First-principles data

Formula & Space group & System & Method & Remark & Surface energy [J/m²] \\
\hline
(110)-oriented Co$_{3}$MoTi$_{4}$ surface & No. 123 & 10.7 Å film & r2SCAN+rVV10 & - & 2.39 \\
(11$\bar{2}$0)-oriented AuLaAs surface & No. 194 & 6.6 Å film & N12 & doubtful: it includes the strain energy of another functional's geometry & 0.79 \\
(110)-oriented NiIrY$_{2}$ surface & No. 225 & 11.9 Å film & BLYP & doubtful: it includes the strain energy of another functional's geometry & 1.04 \\
(110)-oriented MoTa$_{8}$ surface & No. 139 & 13.9 Å film & SG4 & doubtful: it includes the strain energy of another functional's geometry & 2.74 \\
(100)-oriented Mg$_{3}$SSe$_{2}$ surface & No. 71 & 3.8 Å film & DFT-LDA & doubtful: it includes the strain energy of another functional's geometry & 0.71 \\
(100)-oriented Al$_{2}$CoMn$_{2}$B$_{2}$ surface & No. 65 & 4.3 Å film & DFT (r2SCAN) & - & 2.66 \\
Sc3Pd2Zn3 & P-62m & (10-10) surface, 6.0 Å film & HISS+SOC & doubtful: it includes the strain energy of another functional's geometry & 1.58 \\
(110)-oriented AgIr$_{2}$Mg$_{3}$ surface & No. 123 & 6.7 Å film & DFT (PBEsol) & - & 1.68 \\
(100)-oriented ZnPtHf surface & No. 63 & 6.5 Å film & vdW-DF-cx & doubtful: it includes the strain energy of another functional's geometry & 2.41 \\
(110)-oriented AlRuCrHf surface & No. 216 & 11.0 Å film & DFT (PBEsol) & - & 2.47 \\
(10$\bar{1}$1)-oriented AlFe$_{3}$Ge surface & No. 166 & 16.8 Å film & DFT (PBEsol) & - & 2.12 \\
(100)-oriented InNi$_{2}$Zr$_{2}$ surface & No. 65 & 7.8 Å film & DFT (PBEsol) & - & 2.02 \\